First-principles data

compound & space group & system & theory & remark & result \\
\hline
Ruddlesden-Popper strontium orthotitanate & #139 & - & HSE & - & calculated minimum direct band gap 3.699 eV \\
rhombohedral As1 Cd4 P2 Rb1 & #166 & +1.5% biaxial strain in the (0001) plane & r2SCANh & - & calculated minimum direct band gap 0.626 eV; strain energy per atom 4.023 meV per atom; average in-plane stress (σxx + σyy)/2 (tensile > 0) 1.609 GPa \\
Ru3ZnSi2 & P4/mmm & - & r²SCAN & - & out-of-plane (c-axis) ρλ product 14.61 10⁻¹⁶ Ω m² \\
orthorhombic As1 Nb4 P3 & #25 & - & DFT-LDA & - & calculated Eg 0.0 eV \\
orthorhombic C2 Fe3 Ni3 Zn2 & #69 & - & PET-OMat-S (machine-learned potential) & - & polycrystalline transverse sound velocity 3.372 km s⁻¹; ΘD (elastic) 510.7 K \\
trigonal Ga4 N3 Sb1 & #156 & - & BEEF-vdW & - & calculated Eg 0.0 eV \\
Sc2AlN3 & P21/m & - & r²SCAN & doubtful & electron band mass 0.34 m₀ \\
rhombohedral F6 Li2 Mo1 Na1 & #148 & - & TASK & doubtful & electron band mass 7.47 m₀ \\
KCs4CuO2Se & P4/mmm & - & WC & - & electron band mass 0.46 m₀ \\
tetragonal Br2 Ca1 Cl1 Pb2 Sb1 & #123 & - & HISS & - & density of states within about 0.2 eV of the Fermi energy 0.087 states/eV per atom; Voigt–Reuss–Hill shear modulus 15.05 GPa; Young's modulus (Voigt–Reuss–Hill average) 39.37 GPa; elastic stiffness coefficient c11 74.53 GPa; elastic stiffness coefficient c12 17.62 GPa; elastic stiffness coefficient c13 12.14 GPa \\
monoclinic In1 Sc1 Se3 & #11 & - & optB88-vdW & - & mean atomic volume 28 Å3/atom \\
orthorhombic Ni5 Ta1 & #65 & - & r²SCAN & - & density of states within about 0.2 eV of the Fermi energy 0.795 states/eV per atom \\